First-principles data

Y3PdN [Cmcm]
functional: r²SCAN
atomic volume: 21 Å³/atom